DFT results

In3Ga2P2Sb3 in R3m, No. 160 by PBEsol -> polycrystalline shear modulus in the Voigt-Reuss-Hill approximation 22.66 GPa, aggregate Young's modulus Y (VRH) 59.12 GPa, elastic constant C11 78.11 GPa, elastic constant C12 35.48 GPa, elastic constant C13 30.70 GPa, elastic constant C33 105.2 GPa
RbZnP in P4/nmm, No. 129 by r2SCAN -> effective mass of electrons 0.24 m0
MgPb2SnSe4 in C2/m, No. 12, under an applied pressure of 3 GPa by M06-HF -> calculated E_gap 4.43 eV
Ru2PdPtO8 in Immm, No. 71 by PBEsol -> electronic density of states near the Fermi level (within about 0.4 eV) 0.603 states/eV per atom